Compound  Symmetry  Case  measured  Method  Remark  Result
Ge4SSe3  -  neutral Se vacancy (site 2 of 3) in a sheet, 32-atom cell, from the pure elements  -  DFT (PBE)  doubtful: it includes the strain energy of another functional's geometry  ΔE<sub>f</sub> 1.77 eV
SiGe  Pnma  (100) face, 13.1 Å film, hydrogen-capped  Si0.5Ge0.5 (alloy, amorphous): optical gap = 1.43 eV (film, hydrogenated a-Si,Ge:H, about 50 at.% Ge, magnetron sputtered, Tauc plot)  hybrid DFT (HSE06)  -  calculated E<sub>g</sub> 1.23 eV
EuPd<sub>2</sub>Si<sub>2</sub>  I4/mmm  -  -  PW91  -  magnetic moment 1.42 μB per atom
Zr<sub>6</sub>FeTe<sub>2</sub>  P31m  -  -  rev-vdW-DF2  -  density of states within about 0.4 eV of the Fermi energy 0.876 states/eV per atom
NbAs2  C2/m  (100) surface, 12.1 Å film  -  DFT (LDA)  -  nearest-neighbor distance averaged over all atoms 2.591 Å; film thickness (nucleus to nucleus) 10.40 Å; shortest interatomic distance 2.513 Å
Ge<sub>6</sub>SiC<sub>3</sub>  Cm  -  -  DFT (PBE)  doubtful: it includes the strain energy of another functional's geometry  ΔH<sub>mix</sub> relative to Ge<sub>3</sub>Si<sub>2</sub> (Cm) and Ge<sub>3</sub>C<sub>2</sub> (Cm) -16.19 meV per atom
WSSe  P-3m1  neutral W vacancy, 24-atom cell  -  DFT (r2SCAN)  doubtful: the moment doesn't fit the electron count, so bands are partly filled on this k-mesh  calculated E<sub>LUMO</sub> − E<sub>HOMO</sub> 0.000 eV
MoCrO4  Cmmm  -  -  DFT (PBE)  not the ground state  V/N 10.6 Å^3/atom
Bi<sub>2</sub>Te<sub>2</sub>Se  -  neutral Bi on the Te site in a sheet, under -1% of biaxial strain in its plane, 35-atom cell  -  DFT (LDA)  doubtful  work function Φ 5.48 eV
W<sub>2</sub>CrMoO<sub>12</sub>  Amm2  -  -  LDA+U  doubtful: the cell and its end members may not have kept one structure  ΔH<sub>mix</sub> relative to WMoO<sub>6</sub> (Pmm2) and WCrO<sub>6</sub> (Pmm2) 10.34 meV per atom
chalcopyrite CuInSe<sub>2</sub>  I-42d  (110) face, 4.2 Å film  -  SevenNet-l3i5 (machine-learned potential)  -  surface energy γ 0.25 J/m2
AlNbO4  Cmmm  neutral Al vacancy, under +2% of biaxial strain in the (001) plane ({001} on the underlying tetragonal axes), 24-atom cell, from the pure elements  -  SevenNet-l3i5 (machine-learned potential)  -  ΔE<sub>f</sub> 11.08 eV